According to r2SCAN with spin–orbit coupling, BaSn3Te4 in Cmmm (remark: The undoped crystal's own electrons and holes change the coefficient by 10 μV/K or more up to 10¹⁸ per cm³ at 600 K and up to 10¹⁹ at 900 K, and the second set's often at heavier doping and lower temperature too. Those values, of which some even have their sign reversed, hang on the gap, and on giving electrons and holes the same relaxation time. r2SCAN usually makes a gap too narrow. HSE06 gives these bands a gap of 0.41 eV) has a undoped Seebeck coefficient (300 K) of 84 μV/K, a undoped Seebeck coefficient (600 K) of 33 μV/K and a undoped Seebeck coefficient (900 K) of -51 μV/K.

According to HSE06 with spin–orbit coupling, SrInAsO in P63mc has a undoped Seebeck coefficient (a, 900 K) of -412 μV/K and a undoped Seebeck coefficient (c, 900 K) of -916 μV/K.

At the r2SCAN with spin–orbit coupling level, MgCd7Te8 in F-43m shows a undoped Seebeck coefficient (600 K) of -662 μV/K and a undoped Seebeck coefficient (900 K) of -431 μV/K.

At the r2SCAN with spin–orbit coupling level, ZrPtSi in Pnma (remark: The undoped crystal's own electrons and holes change the coefficient by 10 μV/K or more up to 10²¹ per cm³ at 300 K, up to 10²¹ at 600 K and up to 10²¹ at 900 K, and the second set's often at heavier doping and lower temperature too. Those values, of which some even have their sign reversed, hang on the overlap, and on giving electrons and holes the same relaxation time. HSE06 gives these bands no gap) shows a undoped Seebeck coefficient (a, 300 K) of 31 μV/K, a undoped Seebeck coefficient (a, 600 K) of 58 μV/K, a undoped Seebeck coefficient (a, 900 K) of 44 μV/K, a undoped Seebeck coefficient (b, 300 K) of -23 μV/K, a undoped Seebeck coefficient (b, 600 K) of -30 μV/K and a undoped Seebeck coefficient (b, 900 K) of -31 μV/K.